With r2SCAN, we obtain for PdNi₈ in I4/mmm, tetragonal a bulk elastic modulus of 214 GPa.
With r2SCAN, we obtain for Cr₅Ta₄B₈ in I4/m, tetragonal (NM calculation) a bulk elastic modulus of 293 GPa.
Calculations on V₁₇Ti₇O₅₆ in P-1, triclinic with r2SCAN+U yield a bulk elastic modulus of 20 GPa.
Calculations on MnCuS₄ in P2₁/c, monoclinic with r2SCAN yield a bulk elastic modulus of 75 GPa.
Calculations on ordered RhCd₀.₅Zn₀.₅ in Fm-3m, cubic with r2SCAN yield a bulk elastic modulus of 172 GPa.
With r2SCAN+U, we obtain for MnBe₄O₅ in P2₁, monoclinic a bulk elastic modulus of 194 GPa.
With r2SCAN+U+rVV10, we obtain for MoCoOF₅ in P1, triclinic a bulk elastic modulus of 31 GPa.
Calculations on BiGaO3 in Cmcm with r2SCAN yield a bulk elastic modulus of 136 GPa.
With r2SCAN, we obtain for SnCo₂Sc in I4/mmm, tetragonal a bulk elastic modulus of 126 GPa.
With r2SCAN, we obtain for Zr₅YO₉Se₂F in Pmm2, orthorhombic a bulk elastic modulus of 78 GPa.
With PBEsol, we obtain for VNb₃TiTe₂Se₆ in P6₃/mmc, hexagonal a bulk elastic modulus of 80 GPa.
With r2SCAN+rVV10, we obtain for BNO₄ in Pbcm, orthorhombic a bulk elastic modulus of 29 GPa.
Calculations on Mn₄Si in Pm-3m, cubic with r2SCAN yield a bulk elastic modulus of 51 GPa.
With r2SCAN, we obtain for Ti2Fe2C in Fd-3m a bulk elastic modulus of 160 GPa.
With r2SCAN, we obtain for AlFe₆Ge in P4/mmm, tetragonal a bulk elastic modulus of 159 GPa.
With r2SCAN, we obtain for Ga₂ZnCo₅MoHf in C2/m, monoclinic a bulk elastic modulus of 172 GPa.
With r2SCAN, we obtain for Cr₄InAgSe₈ in F-43m, cubic a bulk elastic modulus of 72 GPa.
With r2SCAN, we obtain for NbCoB in Pmma a bulk elastic modulus of 255 GPa.
With PBEsol, we obtain for ordered Hf₀.₅Ti₀.₅ in Pm-3m, cubic a bulk elastic modulus of 100 GPa.
Calculations on Ti4Cu11Zn in Pm-3m with r2SCAN yield a bulk elastic modulus of 156 GPa.
With r2SCAN, we obtain for ZrTi2Nb in P6/mmm a bulk elastic modulus of 104 GPa.
With PBEsol, we obtain for BeFe₂Hf₂SiH₂ in C2/m, monoclinic a bulk elastic modulus of 171 GPa.
With r2SCAN, we obtain for CoCr₃B₂ in Fmm2, orthorhombic (NM calculation) a bulk elastic modulus of 317 GPa.
Calculations on AlFe in P4/mmm, tetragonal with r2SCAN yield a bulk elastic modulus of 110 GPa. Experimentally, AlFe (B2, Pm-3m) has a bulk modulus of 150 GPa.